Simulation summary

With PBE, we obtain for a 2D sheet of WSeTe [P$\bar{3}$m1] (1 monolayer) (remark: doubtful) an electron affinity of 3.11 eV.
Calculations on ScMgB$_4$ [Immm] with PET-OMat-S (machine-learned potential) yield a volume of 9.8 Å³ per atom.
With rSCAN, we obtain for a 2D sheet of WSSe [R3m] (1 monolayer) (remark: doubtful) an electron affinity of 4.11 eV.
Calculations on Ga2BAl3N6 [P31m] with PBEsol yield a density of 4.425 g/cm³, a mean distance to the nearest neighbour of 1.771 Å, a lattice constant a of 5.279 Å, a lattice constant c of 4.901 Å, a mean distance from Ga to its 4 nearest neighbours of 1.971 Å and a mean distance from B to its 4 nearest neighbours of 1.612 Å.